When Mn1 Nb2 Pt4 V1 [#65] is calculated with HISS, the volume per atom is 15.4 Å^3/atom.
When Ni6 Ti1 V1 [#65] is calculated with HISS, the computed band-gap energy is 0.00 eV.
When Al3 Cu1 P2 Se2 [#115] is calculated with TASK, the computed minimum direct energy gap is 1.547 eV.
When Hf3TiO8 [C2/m] (-2.4% biaxial strain in the (001) plane) is calculated with vdW-DF, the energy difference ΔE with respect to the unstrained lattice is 13.08 meV/atom and the direction-averaged in-plane stress σip (positive for tension) is -7.046 GPa.
When Ge4 Pt4 S1 Te3 [#146] is calculated with GW (G0W0@r²SCAN), the computed band-gap energy is 0.59 eV.
When Ag2 Bi2 K1 Na2 Rb1 [#6] is calculated with HSE (remark: doubtful: it includes the strain energy of another functional's geometry), the mixing energy relative to K3RbAg2Bi2 and Na3RbAg2Bi2 in the Pm structure is 12.20 meV/atom.
When Au2 Mg1 Si2 Sr1 [#164] is calculated with r²SCAN+SOC, the electronic DOS in a window of about ±0.2 eV centered on the Fermi energy is 0.338 states/eV per atom.
When As1 F6 Ni1 Rb1 [#143] is calculated with HSE, the lowest zone-center optical phonon frequency (negative if imaginary) is 59.25 cm^-1.
When Cu2 Mg1 Sn1 Te4 [#121] is calculated with r²SCAN+rVV10 (remark: doubtful), the CBM effective mass is 0.08 m_0.
We ran SG4 on MgZnRh2N2 [P4/mmm] and found that its volume per atom is 11.8 Å^3/atom.
When LaYIn2S6 [Pmn21] is calculated with r²SCAN, the CBM effective mass is 0.82 m_0.
When Co1 P1 Se1 [#198] is calculated with GGA-PBEsol (remark: doubtful), the total (electronic + ionic) dielectric constant is 31.0.
When Cd2 Ga2 O5 [#160] is calculated with SevenNet-l3i5 (machine-learned potential), the elastic tensor component C44 is 21.94 GPa, the Hill-averaged Poisson ratio is 0.432, the longitudinal sound speed in the polycrystalline material is 5.085 km/s, the isotropic aggregate VS is 1.760 km/s and the θD from elastic constants is 252.3 K.
When Sr2Fe2OS2Cl2 [I4/mmm] is calculated with MACE-MPA-0 (machine-learned potential), the volume per atom is 20.8 Å^3/atom.
When Ca2Cu3Si [R-3m] is calculated with GGA-PBEsol, the compression modulus is 80 GPa.
We ran PET-OMAD-S (machine-learned potential) on C2 Pt1 Rb2 [#164] and found that its E_form is -0.02 eV per atom.
When Ag3 Al1 [#25] (keeping the Ag3In lattice) is calculated with r²SCAN (remark: doubtful: the cells may differ in a second way, such as a distortion that only some of them made, so their differences needn't come from the stated change), the average electron speed at the Fermi level is 9.390 10⁵ m/s, the directionally averaged bare plasma frequency is 7.702 eV and the direction-averaged ρλ is 10.23 10⁻¹⁶ Ω m².
When Cu1 Ga2 Pt1 Sr1 [#119] is calculated with optB88-vdW, the electronic DOS in a window of about ±0.2 eV centered on the Fermi energy is 0.509 states/eV per atom.
When ScAlO3 [R3c] is calculated with GGA-PBEsol, the compression modulus is 190 GPa. In experiments on ScAlO3 (GdFeO3-type perovskite, Pnma), the bulk modulus is 218 GPa (isothermal, from high-pressure compression).
We ran SCAN on Zn4TeSe3 [Pm-3m] and found that its electronic DOS in a window of about ±0.2 eV centered on the Fermi energy is 0.343 states/eV per atom.
When Ca6 S2 Se3 [#12] is calculated with MACE-MPA-0+D3(BJ) (machine-learned potential), the volume per atom is 26.0 Å^3/atom.
When SiGe3S4Se4 [Imm2] is calculated with rVV10, the G_VRH is 7.84 GPa, the aggregate Young's modulus Y (VRH) is 20.88 GPa, the highest phonon frequency at q = 0 for the cell used in the calculation is 498.9 cm^-1, the mixing energy relative to SiSSe and GeSSe in the Cmmm structure is 1.756 meV/atom and the Hill-averaged Poisson ratio is 0.332.
When Si3 Sn1 [#160] ((0001) biaxial strain, ε = +1.6%) is calculated with r²SCAN, the volume per atom is 24.1 Å^3/atom.
When Au1 Ba1 F6 Na1 [#5] is calculated with SevenNet-0 (machine-learned potential), the lowest zone-center optical phonon frequency (negative if imaginary) is 47.47 cm^-1.